{"formula": "Sr2ZnPAs", "sg": "Cmc21, no. 36", "case": "(110) surface plane, slab thickness = 4.1 Å", "xc": "r2SCAN+D3(BJ)-ATM", "ionization potential (IP) [eV]": 3.2}